According to r2SCAN+rVV10//rev-vdW-DF2, the surface reaction HCHO_ads → HCO_ads + H_ads on single-crystal Rh(111) (remark: the same calculation in rev-vdW-DF2 missed its lab check; the slab's lower magnetic state isn't used) has an activation barrier from the adsorbed reactant of 0.11 eV and an energy of the transition state relative to the gas-phase reactant of -1.29 eV.

According to r2SCAN+rVV10, the reaction Zn* + 2 F* + HCl(g) → Zn vacancy + ZnFCl(g) + HF(g) at a top Zn atom (originally bonded to 4 F and 1 O) on F-terminated wurtzite ZnO(10-10) with 11.9 F/nm² (A = 1.34 nm² per surface cell) (remark: this method missed its lab check on which materials etch; the surface is metastable, as it has a lower form) has an overall reaction energy per atom removed of 2.10 eV.

According to RPBE-D3//r2SCAN+rVV10, TiBr4 adsorbed on α-quartz SiO2(0001) with 9.7 geminal silanols per nm² (coverage 0.70 per nm², intact) (remark: the same calculation in r2SCAN+rVV10 missed its lab check) has an adsorption energy (negative if bound) of -0.48 eV.

At the r2SCAN level, an In atom (with a share of the trapped electrons; neighbours O at 2.11, 2.20, 2.21 and 2.22 Å; nearest metal In at 3.11 Å; 1.69 Å from the defect) at an O vacancy (charge 0; the missing O was bonded to 3 In; nearest metals In at 1.7 Å, In at 2.0 Å, In at 2.6 Å, In at 3.8 Å and In at 3.8 Å) in amorphous In2O3 (remark: such values missed their lab check, which had only other elements; a learned potential made the glass; it may ionize in a larger cell; the sign means little, as η is near 1) shows a quadrupole coupling C_Q of ¹¹⁵In of 155 MHz and a field-gradient asymmetry η of 0.98.

At the optB86b-vdW on r2SCAN geometries level, Cu on N's site in MoN (space group Pnma) (rich limits set by the pure elements or spontaneous vacancies, ignoring other compounds) (remark: not checked against measurements; the perfect host can distort, which makes this less sure) shows a solution energy (Mo-rich, Cu from bulk Cu) of 3.47 eV and a solution energy (N-rich, Cu from bulk Cu) of 4.55 eV.

At the transition-state theory on rev-vdW-DF2//r2SCAN+rVV10 level, (cyclopentadienyl)tris(dimethylamido)hafnium adsorbed on a full inhibitor layer of butanethiol (bound by BuSH + OH* → C4H9S* + H2O; 3.3 per nm²), less one molecule per cell, on amorphous HfO2 with 6.7 OH per nm² (1.19 nm² cell, gas at 10 Pa) (remark: not checked against measurements; one patch of a glass that a learned potential made; with estimated vibrations) shows a log10 of the equilibrium fractional coverage by the intact molecule, ignoring reactions (250 °C) of -8.9.

According to HSE06, interstitial As in zinc-blende AlP (space group F-43m) (remark: a lower state may be missing; this method missed its lab check) has a lowest stable charge of -1 e.

According to HSE06 on r2SCAN geometries, Fd-3m Ge_(1−x)In_x with x = 1.85% (8.1×10²⁰ substitutional In atoms per cm³) (periodic charge-neutral doping, pristine r2SCAN lattice constants, SOC not included, using the L-valley conduction band edge) (remark: not checked against measurements) has a shift of the valence band edge on doping (aligned at the host's cores) of 0.208 eV, a spectral weight kept by the valence band edge of 89 %, a share of the valence band edge on In of 5.4 %, a shift of the conduction band edge on doping (aligned at the host's cores) of 0.071 eV, a spectral weight kept by the conduction band edge of 96 % and a share of the conduction band edge on In of 0.8 %.

According to r2SCAN+rVV10//rev-vdW-DF2, the reaction Al(N(CH3)2)(CH3)* → Al(CH3)* + N(CH3)2* on Mo(110) (remark: this method puts whole depositions too far uphill) has a reaction energy (each species adsorbed separately) of -0.24 eV.

At the ωB97M-V//PBE0-D3(BJ) level, the gas-phase reaction Sn(GeH3)Cl3 → SnCl3 + GeH3 shows a bond dissociation enthalpy at 298 K of 253.0 kJ/mol, a Gibbs energy of reaction at 298 K and 1 bar of 204 kJ/mol, a Gibbs energy of reaction at 500 K and 1 bar of 169 kJ/mol and a Gibbs energy of reaction at 700 K and 1 bar of 134 kJ/mol.

According to HSE06, a Mg(Al) center in corundum (aluminium oxide) (charge 0, spin 1/2, about C1 symmetry, nucleus: O with 4 Al at 1.88 to 2.04 Å, 2.46 Å from the atom with the most spin) has a principal ¹⁷O hyperfine value (smallest in size) of 7.83 MHz, a principal ¹⁷O hyperfine value (middle in size) of 7.94 MHz, a principal ¹⁷O hyperfine value (largest in size) of -83.5 MHz and a core-polarization part of the isotropic ¹⁷O hyperfine coupling of 25.4 MHz.

According to RPBE//rev-vdW-DF2, Ir(CF3C(O)CC(CF3)O)(CO)2/Ir(211) (remark: the same calculation in rev-vdW-DF2 missed its lab check; some starts fell apart, so it may be short-lived) has a formation energy (against Ir(s), CH4(g), H2O(g), HF(g) and H2(g)) of 14.43 eV.